First-principles data

We ran r2SCAN meta-GGA on a neutral Rh-on-Al antisite in RhCoAl2 [Fm-3m] (32-atom cell) and found that its electronic DOS in a window of about ±0.4 eV centered on the Fermi energy is 0.446 states/eV per atom.
When HgYb(110) [Pm-3m] (15.6 Å thick film) is calculated with HISS (remark: doubtful), the electronic DOS in a window of about ±0.2 eV centered on the Fermi energy is 0.532 states/eV per atom.